regular Si-Si bond with added OH near the interface of SiO2 on Si0.75Ge0.25(001) strained to Si, 1.6 Å into the Si0.75Ge0.25 from interface 1 | TASK (remark: one site in one model; a metastable level in HSE06; a lower structure may be missing; its depth differs with its charge; the same calculation in HSE06 missed its lab check) | thermodynamic charge transition level ε(0/-1) referenced to the Si0.75Ge0.25 valence band maximum 0.24 eV